DFT results

Task: estimate the r²SCAN result for MgBeZn2O4 (space group I-42m).
Answer: lattice constant a 4.389 Å and lattice constant c 8.617 Å

Q: What does GGA-PBEsol give for ordered Ba0.5Sr0.5AgAuSnSe4 (space group P2)?
A: The calculated band gap is 0.00 eV.

Q: What does GGA-PBEsol give for BaSrY2O5 (space group Cm)?
A: The bulk modulus is 111 GPa.

Task: estimate the r²SCAN result for the (001) La5Ir2 surface (space group C2/c) (7.3 Å thick film).
Answer: calculated band gap 0.00 eV

Q: What does r2SCAN+SOC give for TiHf5NbC7 (space group Cm)?
A: The density of states within about 0.4 eV of the Fermi level is 0.184 states/eV per atom.

Q: What does GGA-PBEsol give for the (100) surface of Sr3Al2Sn2 (space group Immm) (6.7 Å film)?
A: The calculated band gap is 0.00 eV.

Q: What does r²SCAN give for the In(Sn) defect in U2Ir2Sn (space group P4/mbm) (16.7% In doping)?
A: The density of states within about 0.4 eV of the Fermi level is 1.268 states/eV per atom, the spin polarisation near the Fermi level is 49.45 %, the net spin moment of the cell is 20.51 μB and the largest spin moment on one atom is 1.783 μB.

Task: estimate the HSEsol+SOC result for the (110) Mg2YAg surface (space group F-43m) (12.4 Å thick film) (remark: doubtful: it includes the strain energy of another functional's geometry).
Answer: surface energy 1.03 J/m²

Task: estimate the GGA-PBEsol result for the Pt(Fe)× defect in TiMnFePt (space group F-43m) (32-atom supercell, referenced to the pure elements).
Answer: formation energy -0.59 eV

Task: estimate the HLE17 result for AlB4N5 (space group Imm2).
Answer: calculated widest gap near the Fermi level 4.448 eV and calculated gap between filled and empty levels 4.448 eV

Task: estimate the HSE result for Ba2Sr2N2FBr (space group P2/m).
Answer: mean distance from Ba to its 3 nearest neighbours 2.724 Å and mean distance from Sr to its 3 nearest neighbours 2.651 Å

Task: estimate the r²SCAN result for the V(W)× defect in TiTaWRu (space group P4mm) (32-atom supercell).
Answer: mean outward shift of the defect site's first shell of neighbours -0.035 Å and largest shift of a host atom 0.071 Å

Task: estimate the r²SCAN result for the (11-20) ordered ZnS0.2Se0.6Te0.2 surface (space group R3m) (4.0 Å thick film).
Answer: ionization potential 6.01 eV

Q: What does HSE give for the V(Sc)× defect in YScSb2 (space group P-3m1) (36-atom supercell, referenced to the pure elements) (remark: doubtful: it includes the strain energy of another functional's geometry)?
A: The formation energy is 4.76 eV.

Q: What does AM05 give for the Ru(Ir) defect in Ir2NiGa (space group Fm-3m) (1-in-16 replacement) (remark: doubtful: it includes the strain energy of another functional's geometry)?
A: The substitution energy is 0.16 eV.

Q: What does TM give for a neutral Cs vacancy in Cs2PbCl6 (space group P-3) (27-atom cell)?
A: The net spin moment of the cell is 1 μB and the largest spin moment on one atom is 0.071 μB.

Q: What does SevenNet-l3i5 (machine-learned potential) give for TiWP2 (space group P-3m1)?
A: The bulk modulus is 166 GPa.

Task: estimate the r²SCAN result for a (100) thin film of HfMn2P2 (≈8-Å-thick layer, indices in the ordered crystal's lattice basis) (remark: doubtful).
Answer: work function 4.27 eV

Task: estimate the r²SCAN result for the Cu(Co) defect in Mo2Rh3Co3 (space group P-6m2) (1-in-9 replacement).
Answer: density of states within about 0.4 eV of the Fermi level 0.690 states/eV per atom, spin polarisation near the Fermi level 0.63 %, net spin moment of the cell 10.26 μB and largest spin moment on one atom 1.606 μB

Task: estimate the HSE result for the Ga(In) defect in Sc3Ru2In3 (space group P-62m) (1-in-9 replacement).
Answer: density of states within about 0.4 eV of the Fermi level 0.498 states/eV per atom

Q: What does BEEF-vdW give for the (110) MoNi2Zn surface (space group P4/mmm) (11.1 Å thick film) (remark: doubtful: it includes the strain energy of another functional's geometry)?
A: The surface energy is 2.10 J/m².

Task: estimate the LDA result for the Zr(Mo) defect in γ-molybdenum monocarbide (1-in-18 replacement).
Answer: density of states within about 0.4 eV of the Fermi level 0.311 states/eV per atom

Task: estimate the GAM result for ordered Hf1.5Ti1.5Ni2Zn (space group I4/mmm) (remark: doubtful: it includes the strain energy of another functional's geometry).
Answer: energy of mixing from Ti3Ni2Zn and Hf3Ni2Zn in the P4/mmm structure 15.43 meV/atom

Task: estimate the HSE result for MnNiSn (space group F-43m).
Answer: density of states within about 0.4 eV of the Fermi level 0.428 states/eV per atom, spin polarisation near the Fermi level -19.21 % and largest spin moment on one atom 4.122 μB